DFT results

r2SCAN gives an O atom (neighbours Ga at 1.86 Å (which has 4 O), Zn at 1.92 Å (4 O), In at 2.15 Å (5 O); 2.91 Å from the defect) at an O vacancy (charge 0; the missing O was bonded to 3 In; nearest metals In at 1.7 Å, In at 2.0 Å, In at 2.3 Å, Ga at 3.0 Å and Ga at 3.5 Å) in amorphous multicomponent oxide with In, Ga and Zn cations in a mole ratio of 3:2:1 (remark: such values missed their lab check; a learned potential made the glass) a ¹⁷O quadrupole coupling constant (C_Q) of 5.16 MHz and an EFG asymmetry parameter η of 0.34.

RPBE//rev-vdW-DF2 gives the reaction MoOBr4* → MoBr4* + O* on Si-terminated Mo5Si3(110) (remark: the barrier may be far too high, as the path may not begin at the reactant's lowest pose) a barrier height from the adsorbed reactant to the transition state of 0.82 eV and a saddle-point energy with respect to the gaseous reactant of -1.01 eV.

r2SCAN-D4/SMD//B3LYP-D4 with 12 explicit outer waters predicts that the aqueous equilibrium [In(C2H8N2)2(H2O)2]³⁺ + C2H8N2 ⇌ [In(C2H8N2)3]³⁺ + 2 H2O (ligand, in any protonation state: ethylenediamine) (remark: the same calculation in ωB97M-V/SMD missed its lab check; the method's mean absolute error on like measurements is 2.9 log units; a structure keeps a stray imaginary mode) has a log₁₀ K_bind (25 °C) of 4.8.

LAK on r2SCAN geometries gives an O atom (bonded to 1 In and 2 Ga; 3.84 Å from the defect) (the lower in coupling of 2 such) at an O vacancy (charge +2; the missing O was bonded to 1 In and 2 Ga; nearest metals Ga at 2.0 Å, Ga at 2.1 Å, In at 2.2 Å, Ga at 3.3 Å and Ga at 3.5 Å) in amorphous indium gallium oxide with an atomic In:Ga ratio of 1:2 (remark: such values missed their lab check; a learned potential made the glass; the sign means little, as η is near 1) a ¹⁷O quadrupole coupling constant (C_Q) of -2.33 MHz.

r2SCAN on HSE06 geometries gives Si on Zr's site next to interstitial O in monoclinic ZrO2 [P21/c] (charge -1, spin 1/2, about C1 symmetry, nucleus: Zr with 7 O at 2.08 to 2.21 Å, 3.28 Å from the atom with the most spin) (remark: this charge is never the stable one; the isotropic part is numerically unsure by about 3 MHz; the isotropic part lacks core polarization; in a test radical the isotropic part was over 25% off the all-electron value) an isotropic ⁹¹Zr HFCC of 5.33 MHz.

PBEsol predicts that the band of the Hf-N stretch of NH bonded to C and Hf (mixed with the skeletal bend at C bonded to two C and N; skeletal bend at Hf bonded to N and six O; the lower in wavenumber of 2 such; one mode per cell) at the reacting site after the step OH* + aniline → NHPh* + H2O on hydroxylated monoclinic HfO2(-111) with terminal and bridging OH densities of 2.3 and 2.3 nm⁻² respectively (1.3 nm² per periodic cell) (remark: not checked against measurements; the product may have lower forms; less sure, as it couples to atoms that were held) has an I_IR per cell (E ⊥ surface) of 4.1 km/mol.

TASK on r2SCAN geometries gives ZnO:B (P6₃mc) with [B] = 5.9×10²⁰ cm⁻³ (1.39% of Zn sites) (neutral dopants arranged periodically, fixed undoped r2SCAN cell, without spin-orbit interaction) (remark: not checked against measurements) an E_F relative to the CB edge (undoped host, equal number of excess electrons, jellium countercharge) of 0.793 eV.

harmonic transition-state theory on RPBE//rev-vdW-DF2 gives the reaction TiCl4* + Al* → TiCl3* + AlCl* on Al-terminated γ-TiAl(110) precovered with 17.5 Al per nm² (slab cell with a surface area of 1.37 nm²) (remark: the barrier may be too low, as DFT didn't follow the whole path; DFT didn't follow the whole path; may be too fast, as any rise to the separated fragments isn't counted) a log10 of the site-normalized forward rate constant in s⁻¹ at unit coverages, 200 °C of 12.2, a log10 of the site-normalized forward rate constant in s⁻¹ at unit coverages, 300 °C of 12.4 and a log10 of the site-normalized forward rate constant in s⁻¹ at unit coverages, 400 °C of 12.5.

B3LYP-D4/C-PCM predicts that the first intermediate in the aqueous cleavage of the Ge-N bond of GeF3-NH2 (a cluster model of the oxidised surface of a nitride of Ge) by water (3 further explicit waters, in pure water, associative path; at this point: adduct) has a r(Ge–N_leaving) of 1.823 Å, a Ge–O bond distance (new bond) of 1.976 Å and an angle between the newly formed bond and the leaving-group bond of 90 deg.

r2SCAN+rVV10 gives single Cd atom on freestanding 1H-phase MoTe2 monolayer with two Te vacancies on opposite faces at nearest sites (most stable binding configuration) (remark: at its deepest site the atom has taken the place of one Mo, which it pushed off) a perpendicular distance from the mid-plane of the sheet of 0.58 Å, a QTAIM charge of Cd of 0.19 e, a Hirshfeld moment on Cd of 0.00 μ_B, a total spin moment of the cell of 0.0 μ_B and a d_min(Cd–Mo) of 2.77 Å.

harmonic transition-state theory on RPBE//rev-vdW-DF2 predicts that the reaction SiH3N(CH3)2* → SiH2N(CH3)2* + H* on Ni/Si-terminated NiSi(111) precovered with 2.6 PF3 per nm² (1.16 nm² cell) (remark: the saddle has no imaginary mode on a rigid slab; the layer rearranges into a higher form than its reference, and a lower one may exist; may be too fast, as any rise to the separated fragments isn't counted) has a decadic logarithm of the reactive sticking coefficient at 300 °C in the absence of blocking by the layer of -15.7.

PBEsol at r2SCAN's lattice predicts that interstitial F next to interstitial F in wurtzite GaN [P63mc] (charge -1, Cs symmetry) has a minimum F-Ga bond distance at the defect site of 1.930 Å and a 2nd shortest d(F–Ga) at the defect of 1.941 Å.

RPBE//rev-vdW-DF2 predicts that CH3C(C)O adsorbed on the Si-terminated (011) surface of MnP-type RhSi (axes b < a < c) with 15.2 Si per nm² adsorbed beforehand (slab cell with a surface area of 1.58 nm²) (remark: the same calculation in rev-vdW-DF2 missed its lab check on clean surfaces; the surface itself rearranges) has an E_form (ref. CH4(g), H2O(g), H2(g)) of 3.94 eV and an E_ads − E_ads(clean surface), positive if weaker of -0.24 eV.

r2SCAN+rVV10 predicts that the ligand transfer F* + AlCl(CH3)2 → CH3* + AlFCl(CH3), which hands CH3 to a top Mg atom (originally bonded to 5 F; already with 1 CH3 in place of as many F) on MgF2(110) facet (1.58 nm² slab cell) (remark: not checked against measurements) has an adsorption energy of the reactant in the initial state, negative when bound of -1.99 eV.

r2SCAN+rVV10//rev-vdW-DF2 gives the reaction MoO2Br2* → MoOBr2* + O* on Si-terminated tetragonal MoSi2(112) precovered with 12.1 O per nm² (1.24 nm² cell) (remark: the same calculation in rev-vdW-DF2 missed its lab check on clean surfaces' barriers; the layer has a lower arrangement that the search missed; the surface itself rearranges; may include a further rebuilding of the surface; any barrier to entering the layer is left out; only an estimate, as no saddle converged) a saddle-point energy with respect to the gaseous reactant of -1.11 eV.

r2SCAN gives an O atom (bonded to 1 In and 2 Ga; to 1 In, 2 Ga and 1 Zn without the defect; 2.42 Å from the defect) at an O vacancy (charge +2; the missing O was bonded to 1 In, 1 Ga and 1 Zn; nearest metals Ga at 2.4 Å, In at 2.5 Å, Zn at 2.6 Å, Ga at 2.8 Å and Zn at 3.3 Å) in underdense amorphous InGaZnO4 of density 5.24 g/cm³ (remark: not checked against measurements; a learned potential made the glass; without the cell's charged background, about 0.2 eV higher per unit of positive charge; with the core hole its sign may differ) an O 1s BE shift (initial state only) vs. mean O BE of the defect-free film of 0.60 eV and an initial-state O 1s core-level binding energy shift relative to the same atom in the defect-free structure of 0.30 eV.